Computed values

With WC, we obtain for β-cristobalite SiO2 (space group I-42d, no. 122) (+1% strain applied along the [001] axis) a harmonic mean of the directional hole effective masses of 3.179 m0.
With GGA-PBEsol, we obtain for ordered In0.5Al0.5N (space group R3m, no. 160) (biaxial ε_∥ = +0.5%, (0001) plane) a relative change in the (0001) interplanar spacing of -0.258 %.